Computed values

r2SCAN gives CaMgGe (P4/nmm) a volume per atom of 23.6 Å³ per atom.